We ran rev-vdW-DF2//r²SCAN+rVV10 on the reaction O-H* + WCl5 → O-WCl4* + HCl (first ligand exchange) on hydroxylated m-HfO2(-111), OH_t = 2.3 nm⁻² and OH_br = 2.3 nm⁻² (t = terminal, br = bridging) (cell cross-section 1.31 nm² parallel to the surface) (remark: r2SCAN+rVV10 missed its lab check on barriers; a higher saddle may lie on the way) and found that its ΔE_TS with reactants at infinite separation as reference is -1.42 eV and its ΔE‡_rev (adsorbed products) is 1.13 eV.
When a Ni_Ti center in anatase TiO2 (I41/amd) (overall spin moment 1 μB when the defect charge is -1, 2 μB when it is -2) is calculated with hybrid DFT (HSE06), the (-1/-2) double acceptor level above the valence band is 1.56 eV and the (-1/-2) double acceptor level below the conduction band is 2.12 eV.
When the water-solvated [Cd(C2H3O2)2(H2O)3] complex (pentagonal bipyramidal, singlet, ligand bound by 4 carboxyl O; ligand, in any protonation state: acetate) is calculated with B3LYP-D4/C-PCM with 12 explicit outer waters, the mean Cd–O_carboxyl distance is 2.457 Å, the average Cd–OH₂ bond length is 2.337 Å, the total number of HBs donated to the outer solvating waters is 6 and the number of H-bonds accepted by the solute from the outer waters is 7.
When a nearest-neighbor La_Al–Cl_O pair in corundum (Al2O3) (ground-state structure at each charge state q) is calculated with DD-r²SCAN (remark: not checked against measurements), the trace of the relaxation volume tensor for q = +1, E_F at the VBM is 28.6 Å³, the trace of the relaxation volume tensor for q = +1, E_F at the CBM is 36.6 Å³, the biaxial strain coefficient of the formation energy ((001) plane, tensile strain positive) in charge state +1, Fermi energy at the valence-band maximum is -842 meV/%, the minimum ∂E_form/∂ε over orientations, uniaxial tension along [100] with lateral relaxation, charge state +1, Fermi level at E_v is -313 meV/% and the maximum strain derivative of the defect formation energy over orientations, uniaxial tension along [100], charge state +1, Fermi level at the VBM is -280 meV/%.
When Mo(CO)6 adsorbed on NH2/NH3-terminated GaN(0001), 3 NH2 and 1 NH3 per 4 top Ga atoms (non-dissociative adsorption, θ = 0.95 nm⁻²) is calculated with ωB97M-V//r²SCAN+rVV10 (remark: not checked against measurements; the slab has an unscreened polarization field), the E_ad (negative values indicate attraction to the surface) is -0.50 eV.
When cadmium diffusion by exchange with a vacancy in Ni2Si (Pnma) (at a Ni lattice site with a paired Ni vacancy, cell axes ordered b < a < c) is calculated with DFT (r2SCAN), the QTAIM (Bader) net atomic charge of Cd at the saddle point is 0.27 e, the μ(Cd) at the transition state is 0 μ_B, the transition-state relaxation volume is 11.4 Å³, the closest Cd-Ni contact in the saddle-point configuration is 2.47 Å and the closest Cd-Si contact in the saddle-point configuration is 2.60 Å.
We ran optB86b-vdW on r²SCAN geometries on Mn on Ta's site in Ta2AlC (P63/mmc) and found that its Mn site moment, m(Mn) is 2.52 μ_B.
We ran r²SCAN on r²SCAN+rVV10 geometries on a Ru atom (in a molecule with no bond to the surface; bonded to 10 C) of intact adsorbed Ru(EtCp)2 on amorphous Si3N4 with NH2 and NH surface densities of 4.3 and 4.3 nm⁻², respectively (coverage = 0.86/nm2) (remark: one small patch, and a learned potential made the glass; the surface is metastable, as it has a lower form) and found that its Ru Bader charge (ground state) is 0.57 e, its QTAIM charge of Ru in the presence of the core hole, including the hole's charge is 0.35 e and its adsorbate's uptake of Bader electrons in response to core ionisation (overstates the charge transfer) is 0.07.
When a vacancy of Al in zinc-blende AlAs (F-43m) (net spin 3 μB at charge 0 and 2 μB at charge -1) is calculated with DD-r²SCAN (remark: the spin is unsure; such values missed their lab check), the vertical emission energy for recombination of a conduction band electron with the defect in charge state 0 is 1.18 eV, the vertical optical transition energy for electron ionization at q = -1 is 1.77 eV, the vertical emission energy for radiative hole capture at charge state -1 is 0.58 eV and the vertical excitation energy from the VBM to the defect level, initial charge state 0 is 1.17 eV.
When cleavage through a sheet of O on Si sites in the (111) plane of CoSi2 (Fm-3m) (fluorite-type structure, 2.05 O per nm² or 1 per 4 primitive cells of the plane, neutral cell, cut between atomic planes 1.53 Å apart, with Si outermost on both sides) is calculated with r²SCAN+rVV10 on r²SCAN geometries (remark: not checked against measurements; r2SCAN probably overstates the clean faces' magnetism), the change in relaxed cleavage energy per oxygen atom (energy of segregation from the crystal to the cleaved surface, negative means embrittlement) is -1.71 eV, the relative shift of the relaxed separation work from the pure-crystal value is -14.6 % and the Griffith work of fracture after relaxation (both fracture surfaces together) is 3.28 J/m2.
We ran HSE06 on r²SCAN geometries on interstitial Co at the perfect 60° dislocation in Si (Fd-3m) (Burgers vector 1/2⟨110⟩, line along ⟨110⟩, glide plane (111), core structure: glide set, with a 5/7 ring and its core atoms paired along the line, one defect per 15.4 Å of line) (remark: the same calculation in r2SCAN missed its lab check) and found that its defect–dislocation binding energy at E_F = E_V + 0.23 eV, positive for attraction is 0.22 eV and its defect–dislocation binding energy at E_F = E_V + 0.73 eV, positive for attraction is 0.22 eV.
When a regular Si-O bond near the interface of HfO2 on Si(001) (0.4 Å into the Si from interface 1, the upper (001) face of Si against HfO2, total charge 0, reaction: among the atoms of Si-O + HF, a step that breaks Si-O, Hf-O, O-Hf, O-H, Hf-F, Hf-O, O-Hf, Hf-O and Hf-F and forms Si-F, O-H, O-Hf, O-Hf, Hf-O, Hf-O and O-Hf) is calculated with HISS + transition-state theory with a kT/h prefactor (remark: one path at one site in one model; a more direct path may be much lower; may include a change elsewhere in the stack; not checked against measurements), the log10 of the zero-point-energy-corrected forward reaction frequency in Hz (s⁻¹) at 125 °C is -22.6, the log10 of the zero-point-energy-corrected forward reaction frequency in Hz (s⁻¹) at 400 °C is -7.8, the base-10 logarithm of the reverse rate constant (s⁻¹) including zero-point energy at 125 °C is 9.3 and the base-10 logarithm of the reverse rate constant (s⁻¹) including zero-point energy at 400 °C is 11.0.
We ran DFT (r2SCAN) on an O atom (bonded to 1 Ga and 3 Zn; 2.76 Å from the defect) at an O vacancy holding two H (charge 0; as two H on metals; the missing O was bonded to 1 Ga and 3 Zn; nearest metals Ga at 1.6 Å, Zn at 2.1 Å, Zn at 2.2 Å, Zn at 2.7 Å and Zn at 3.4 Å) in amorphous In-Ga-Zn oxide (In:Ga:Zn = 1:3:6) (remark: not checked against measurements; a learned potential made the glass; with the core hole its sign may differ) and found that its initial-state oxygen 1s core-electron binding energy minus its mean value in the film without defects is 0.55 eV and its initial-state O 1s core-level binding energy shift relative to the same atom in the defect-free structure is 0.25 eV.
We ran RPBE on a 6-atom Ag cluster on Rh(111) (unreacted with the surface) (remark: the same calculation in r2SCAN+rVV10 missed its lab check) and found that its total energy difference, heaped or upright configuration minus flat-lying configuration is 0.53 eV.
When the reaction Ti(CH3)Cl3* → TiCl3* + CH3* on Al-terminated Al3Ti(110) precovered with 17.1 Al per nm² (1.4 nm² cell) is calculated with r²SCAN+rVV10//rev-vdW-DF2 (remark: the same calculation in rev-vdW-DF2 missed its lab check on clean surfaces' barriers; the path may rise further; only an estimate, as no saddle converged), the E_a from the adsorbed reactant is 0.17 eV and the saddle-point energy with respect to the gaseous reactant is -0.26 eV.
We ran r²SCAN on PBEsol geometries on disorder due to antisite defects in VSi2 (P6222) (S = 0.76, where S = 1 is full order and S = 0 a random alloy, magnetic moments started ferromagnetic) (remark: this functional tends to overestimate metals' moments) and found that its g(E_F), electronic density of states per atom at the Fermi level is 0.45 states/(eV atom) and its total energy per atom referenced to the perfect lattice is 0.222 eV per atom.